First-principles data

1. Hg₂Zn₄SeTe₅ (P3m1), substitutional Sb impurity at the Zn site (Sb_{Zn}) (site 1 of 4), substitution level 1/12: HSE06 (remark: doubtful: it includes the strain energy of another functional's geometry) energy of substitution 3.14 eV
2. ScHfPt (Pnma), substitutional Ni impurity at the Pt site (Ni_{Pt}), substitution level 1/8: r2SCAN+rVV10 energy of substitution 1.93 eV
3. BeCdSi₂As₄ (I4̄), substitutional Au impurity at the Cd site (Au_{Cd}), substitution level 1/4: r²SCAN energy of substitution 0.94 eV
4. FeSn₂ (Fmmm), substitutional Cd impurity at the Sn site (Cd_{Sn}) (site 2 of 2), substitution level 1/24: AM05 (remark: doubtful: it includes the strain energy of another functional's geometry) energy of substitution 0.54 eV
5. CoPtGe₂ (P2₁/m), substitutional Au impurity at the Co site (Au_{Co}), substitution level 1/8: r²SCAN energy of substitution 1.07 eV
6. Ba₃RhC₃N₃ (P6₃/m), substitutional Al impurity at the C site (Al_{C}), substitution level 1/12: GGA-PBEsol energy of substitution 1.70 eV
7. LaRuGe₃ (I4mm), substitutional Si impurity at the Ge site (Si_{Ge}) (5-fold site), substitution level 1/15: r2SCAN+rVV10 energy of substitution -0.03 eV
8. SrAgBiSe3 (P21/m), Hf substituting for Bi, 1 in 4: HSE06 energy of substitution -2.05 eV
9. SiO2 (C2/m), Al substituting for Si (site 2 of 3), 1 in 12: HSE06 (remark: doubtful: it includes the strain energy of another functional's geometry) energy of substitution 3.40 eV
10. Sr8RhAu2 (C2/m), Pt substituting for Au, 1 in 6: HSE06 energy of substitution -0.46 eV
11. PoSe₃ (Im3̄m), substitutional Ag impurity at the Po site (Ag_{Po}), substitution level 1/16: r2SCAN+rVV10 (remark: doubtful: the cells may differ in a second way, such as a distortion that only some of them made, so their differences needn't come from the stated change) energy of substitution -1.28 eV
12. Y₃Ag₃Si₂Ge (P31m), substitutional Sb impurity at the Si site (Sb_{Si}), substitution level 1/6: HSE06 (remark: doubtful: it includes the strain energy of another functional's geometry) energy of substitution -0.30 eV
13. Zr5Sn3Si (P63/mcm), As substituting for Sn, 1 in 12: PET-MAD-S 1.6 (machine-learned potential) energy of substitution -0.85 eV
14. Sb₃Se₄ (R3̄m), substitutional P impurity at the Se site (P_{Se}) (3-fold site), substitution level 1/16: rVV10 (remark: doubtful) energy of substitution 0.26 eV
15. Ti₂NbCo₆Pt₃ (Pm), substitutional Cu impurity at the Pt site (Cu_{Pt}) (next to 8 Co, 2 Nb and 2 Ti), substitution level 1/6: r²SCAN (remark: doubtful: the cells may be in different spin or electronic states, so their differences needn't come from the stated change) energy of substitution -0.17 eV
16. Sc₅Ge₃ (Fmmm), substitutional Mo impurity at the Sc site (Mo_{Sc}) (14-fold site), substitution level 1/20: r²SCAN energy of substitution 0.95 eV
17. Ti4Ir7Si6 (Im-3m), Ta substituting for Ti, 1 in 8: GGA-PBEsol energy of substitution 1.29 eV
18. In2Al2BAs5 (R3m), Ge substituting for In (site 2 of 2), 1 in 8: LDA (remark: doubtful: it includes the strain energy of another functional's geometry) energy of substitution 0.63 eV
19. thortveitite-type In₂Ge₂O₇ (C2/m), substitutional Cr impurity at the Ge site (Cr_{Ge}), substitution level 1/8: r²SCAN energy of substitution -0.65 eV
20. Fe5Si3 (P63/mcm), Ni substituting for Si, 1 in 12: MACE-MPA-0 (machine-learned potential) energy of substitution 1.73 eV
21. VCo3 (Pm-3m), Mo substituting for V, 1 in 8: PET-MAD-S 1.6 (machine-learned potential) energy of substitution 0.84 eV
22. wurtzite-stannite MgCu₂SiSe₄, substitutional Sb impurity at the Se site (Sb_{Se}) (site 1 of 3), substitution level 1/16: r2SCAN+rVV10 (remark: doubtful: it includes the strain energy of another functional's geometry) energy of substitution 2.08 eV
23. lithium niobate-type ZnGeO₃, substitutional Al impurity at the Zn site (Al_{Zn}), substitution level 1/8: r²SCAN energy of substitution -2.27 eV
24. LiRuPb₂O₆ (P2₁/c), substitutional N impurity at the O site (N_{O}) (site 3 of 3), substitution level 1/24: HSE06 (remark: doubtful: it includes the strain energy of another functional's geometry) energy of substitution 3.24 eV
25. In₃Ga₃P₂As₄ (P1), substitutional S impurity at the As site (S_{As}) (site 3 of 4), substitution level 1/8: GGA-PBEsol (remark: doubtful) energy of substitution -0.31 eV
26. hexagonal LuH₃, substitutional Ba impurity at the Lu site (Ba_{Lu}), substitution level 1/6: r²SCAN energy of substitution 3.94 eV
27. A15 Mo₃Ir, substitutional Ga impurity at the Mo site (Ga_{Mo}), substitution level 1/24: HSE06 (remark: doubtful: the cells may differ in a second way, such as a distortion that only some of them made, so their differences needn't come from the stated change) energy of substitution -0.64 eV
28. BaB₂PbO₆ (R3̄), substitutional F impurity at the O site (F_{O}), substitution level 1/24: SevenNet-l3i5+D3(BJ) (machine-learned potential) energy of substitution -1.34 eV
29. In3Ga4P6As (Imm2), S substituting for P (site 3 of 6), 1 in 12: LDA (remark: doubtful: it includes the strain energy of another functional's geometry) energy of substitution 0.16 eV
30. HfTaS₃Se, substitutional Fe impurity at the Ta site (Fe_{Ta}) in a sheet, substitution level 1/6: HSE06 (remark: doubtful: it includes the strain energy of another functional's geometry) energy of substitution 1.99 eV
31. AgCd2GaS4 (Pmn21), Co substituting for Ga, 1 in 4: r2SCAN+rVV10 (remark: doubtful: it includes the strain energy of another functional's geometry) energy of substitution 1.98 eV
32. orthorhombic perovskite LaVO₃, substitutional Br impurity at the O site (Br_{O}) (5-fold site), substitution level 1/24: GGA-PBEsol (remark: not the ground state) energy of substitution 6.01 eV